baddeleyite (ZrO2), O vacancy paired with a Cl atom occupying an O lattice site, charge +2, spin 1/2, on the O site with 3 Zr at a mean 2.09 Å and the O site with 3 Zr at a mean 2.09 Å, about C1 symmetry, nucleus: Zr with 6 O at 2.03 to 2.28 Å, 3.48 Å from the atom with the most spin / PBEsol on HSE06 geometries (remark: not checked against measurements) / quadrupolar coupling constant of ⁹¹Zr -55.8 MHz